Simulation summary

We ran DFT (PBEsol) on Mn4Ni3Pd [Im-3m, No. 229] (at 8 GPa) and found that its magnetic moment is 0.00 Bohr magnetons per atom.